Simulation summary

When a Σ5(210) aluminum bicrystal with two nickel atoms at the interface is calculated with PBE, the grain boundary energy is -0.342 J/m2, the solute segregation energy is -1.00 eV per solute, the segregation energy of the most weakly bound solute is -1.09 eV and the GB expansion is 0.719 Å. We ran our DFT code (PBE) on the (Ge, Ni)-codoped Σ5(210) GB in Al and found that its grain boundary energy is 0.028 J/m2, its solute segregation energy is -0.559 eV per solute and its GB expansion is 1.07 Å. We ran VASP (PBEsol) on Al Σ11(113) with two B and found that its grain boundary energy is -0.364 J/m2, its solute segregation energy is -0.651 eV per solute and its GB expansion is 0.532 Å. We ran VASP (PBEsol) on the Σ11(113) grain boundary in aluminum with co-segregated cobalt and iron and found that its grain boundary energy is -0.122 J/m2, its solute segregation energy is -0.348 eV per solute and its GB expansion is 0.534 Å. When the (B, Be)-codoped Σ5(210) GB in Ta is calculated with PBE, the grain boundary energy is -0.973 J/m2, the embrittling potency ΔE_emb is -0.811 eV per solute, the segregation energy of the most weakly bound solute is -1.21 eV and the GB expansion is 0.836 Å. When the B-doped V Σ3(112) grain boundary is calculated with VASP (PBEsol), the grain boundary energy is -0.062 J/m2, the solute segregation energy is -0.294 eV per solute, the segregation energy of the most weakly bound solute is -0.294 eV and the GB expansion is 0.410 Å. We ran our DFT code (PBE) on the Cu Σ5(310) STGB with B segregation and found that its grain boundary energy is -0.072 J/m2, its interface separation work (W_sep) is 2.96 J/m2, its segregation energy of the most weakly bound solute is -1.25 eV and its GB expansion is 0.480 Å. When the (Be, C)-codoped Σ5(310) GB in Ag is calculated with VASP (PBEsol), the grain boundary energy is -0.692 J/m2, the interface separation work (W_sep) is 1.89 J/m2 and the GB expansion is 0.841 Å. We ran PBE on Ti Σ7(21-30) with two Ni and found that its grain boundary energy is -0.186 J/m2, its solute segregation energy is -0.924 eV per solute, its segregation energy of the most weakly bound solute is -1.06 eV and its GB expansion is 0.688 Å. We ran PBE on the Pt Σ5(310) STGB with B segregation and found that its grain boundary energy is 0.335 J/m2, its embrittling potency ΔE_emb is 0.086 eV per solute, its segregation energy of the most weakly bound solute is -0.878 eV and its GB expansion is 0.623 Å. When the (Ni, Y)-codoped Σ5(310) GB in Al is calculated with PBE, the grain boundary energy is -0.895 J/m2, the interface separation work (W_sep) is 2.06 J/m2, the solute segregation energy is -1.09 eV per solute and the segregation energy of the most weakly bound solute is -0.771 eV. When the F- and Y-decorated Σ7(21-30) boundary of Ti is calculated with VASP (PBEsol), the grain boundary energy is -0.307 J/m2, the solute segregation energy is -0.938 eV per solute and the GB expansion is 1.05 Å. We ran VASP (PBEsol) on the Σ11(113) grain boundary in aluminum with co-segregated platinum and yttrium and found that its grain boundary energy is -0.042 J/m2, its interface separation work (W_sep) is 2.05 J/m2 and its solute segregation energy is -0.248 eV per solute. When the Σ7(21-30) grain boundary in titanium with segregated phosphorus is calculated with our DFT code (PBE), the grain boundary energy is 0.175 J/m2, the solute segregation energy is -1.03 eV per solute, the segregation energy of the most weakly bound solute is -1.03 eV and the GB expansion is 0.367 Å. We ran our DFT code (PBE) on the Be-decorated Σ11(113) boundary in Au and found that its grain boundary energy is -0.116 J/m2, its interface separation work (W_sep) is 1.74 J/m2, its segregation energy of the most weakly bound solute is -0.552 eV and its GB expansion is 0.253 Å. When the B- and Ni-decorated Σ7(21-30) boundary of Ti is calculated with PBE, the grain boundary energy is -0.050 J/m2 and the interface separation work (W_sep) is 3.41 J/m2.